gaseous IrCp(thf) (name: (cyclopentadienyl)(tetrahydrofuran)iridium) was studied in ωB97M-V//ωB97X-D3(BJ) (remark: a ground state's spin is unsure), where its Ir 6s character of the excess-electron orbital in the fragmented anion equals 76 %, its C 2p character of the excess-electron orbital in the fragmented anion equals 4 %, its portion of the attached electron's MO in the fragmented anion not spanned by the occupied free-atom shells equals 14 % and its r.m.s. radius of the captured electron's orbital in the anion after dissociation equals 2.1 angstrom.